Calculated properties

crystal  symmetry  method  remark  magnetic moment [μB per atom]
B2SeS  P21/m, monoclinic  HSE  -  0.00
HfBe2  P6/mmm  r2SCAN+rVV10  -  0.00
Y2Mg3N4  P63/mmc, hexagonal  r²SCAN  -  0.00
CuInSiSe4  I-4  r2SCAN+rVV10  -  0.00
Pb7InTe8  Fm-3m, cubic  r2SCAN+rVV10  -  0.00
Nb4V12Au8C11  P3m1  r²SCAN  -  0.00
NaY2I2Cl  I4/mmm, tetragonal  r2SCAN+rVV10  -  0.00
FeNi24Ga4Si3  Pm-3m, cubic  r²SCAN  -  0.34
ScGaO3  C2/m, monoclinic  r²SCAN  -  0.00
monazite cerium(III) phosphate  -  r2SCAN+U  the magnetic order is undecided  0.17
MnW7Se15Br  Cm, monoclinic  r2SCAN+rVV10  the magnetic order is undecided  0.08
lithium strontium orthosilicate  Ama2, orthorhombic  r²SCAN  -  0.00
TiMoN2  Pnma, orthorhombic  r²SCAN  -  0.00
cubic strontium stannate  -  HSE  -  0.00
NbRu3Ga4  Im-3m, cubic  r²SCAN  -  0.00
Ca4Y4Mn3SnNb4O24  P1  r²SCAN  -  0.00
K3SrTeBr3  P4/mmm  r2SCAN+rVV10  -  0.00
Nb2Se9  P-1, triclinic  r2SCAN+rVV10  -  0.00
Ti2Nb3N6  P63/mcm, hexagonal  r²SCAN  -  0.00
PbO2  Fm-3m  r²SCAN  -  0.00
B2 AuZn  Pm-3m, cubic  r²SCAN  -  0.00
Zn2SeS  P-4m2, tetragonal  r2SCAN+rVV10  -  0.00
Mg5Ta4O15  P1, triclinic  GGA-PBEsol  -  0.00
La19Ir4In17  P4/m, tetragonal  r²SCAN  the magnetic order is undecided  0.00